Compound & Space group & System & Functional & Result & measured \\
\hline
cubic perovskite cesium lead chloride & - & - & r²SCAN & lattice constant a 5.674 Å; density 4.059 g/cm³; mean distance to the nearest neighbour 3.072 Å; shortest distance from Cl to its first shell of neighbours 2.837 Å; longest distance from Cl to its first shell of neighbours 2.837 Å & a = 5.605 Å (cubic), density = 4.168 g/cm³ (cubic perovskite, 323 K, X-ray) \\
monoclinic Pt₂CuAl & No. 10 & +2% uniaxial strain along [001] & r²SCAN & lattice constant a 4.408 Å; lattice constant b 2.836 Å; lattice constant c 4.924 Å; density 14.00 g/cm³; mean distance to the nearest neighbour 2.613 Å; shortest distance from Pt to its first shell of neighbours 2.613 Å & - \\
triclinic C₁₀H₁₂O₈ & No. 2 & at 1.5 GPa & r2SCAN+D3(BJ) & lattice constant a 4.728 Å; lattice constant b 6.951 Å; lattice constant c 8.408 Å; density 1.672 g/cm³; mean distance to the nearest neighbour 1.166 Å; shortest distance from C to its first shell of neighbours 1.081 Å & - \\
Pb4HgTe5 & I4/mmm & -1% biaxial strain in the (001) plane & r²SCAN & lattice constant a 4.538 Å; lattice constant c 32.21 Å; density 8.349 g/cm³; mean distance to the nearest neighbour 3.165 Å; shortest distance from Pb to its first shell of neighbours 3.165 Å; longest distance from Pb to its first shell of neighbours 3.294 Å & - \\